{"compound": "HfSnSe3", "space_group": "No. 62", "system": "temperature: 600, bands: hse06, carriers: electrons, doping: 19", "method": "perturbation theory (r2SCAN)", "high-frequency dielectric constant ε∞ used in the AMSET calculation": 9.0}
{"compound": "Mn3B4", "space_group": "No. 71", "method": "r²SCAN", "G [GPa]": 183, "elastic modulus (E) [GPa]": 439}
{"compound": "MnCoSi4", "space_group": "No. 64", "method": "r²SCAN", "mass per unit volume [g/cm³]": 5.04, "energy above the lowest-energy combination of other phases [meV/atom]": 19, "cohesive energy Ec [eV/atom]": 4.74}
{"compound": "MgSnVO3F3", "space_group": "No. 4", "method": "r²SCAN", "remark": "the magnetic order is undecided", "max. atomic moment [μB]": 1.48, "volume magnetization μ0M [T]": 0.23, "E(lowest non-FM order) − E(FM) [meV per magnetic atom]": 0.0}
{"compound": "Si8BC8P", "space_group": "No. 156", "system": "carriers: electrons", "method": "HSE", "minimum eigenvalue of the electron effective mass tensor at the HSE06 level [m_e]": 0.30, "maximum eigenvalue of the electron effective mass tensor at the HSE06 level [m_e]": 0.53, "assured conduction-band density of states effective mass at the HSE06 level [m_e]": 0.79, "HSE06 conduction-band complexity factor": 3.3, "assured electron complexity factor (HSE06)": 3.3, "HSE06 minimum direct CB1–CB2 splitting near the CBM [eV]": 0.40}
{"compound": "LiLa2Mg3", "space_group": "No. 166", "method": "linear response in r2SCAN", "λep (r2SCAN)": 0.73}
{"compound": "Mg3V2O8", "space_group": "No. 166", "method": "Boltzmann equation in the hybrid HSE06", "off-diagonal fraction κOD/κL at 300 K from phonon Boltzmann transport at the HSE06 level [%]": 7.14, "κL,max/κL,min (HSE06, 300 K)": 1.3, "phonon thermal conductivity κph at 300 K in the direction of poorest heat conduction, calculated with HSE06 [W m-1 K-1]": 6.52, "average frequency-normalised phonon broadening at 300 K at the HSE06 level [%]": 1.9, "average lattice thermal conductivity at 300 K from the Boltzmann transport equation (HSE06) [W m-1 K-1]": 7.14}
{"compound": "Al2S3", "space_group": "No. 167", "method": "HSE", "cell volume per atom [Å³/atom]": 17}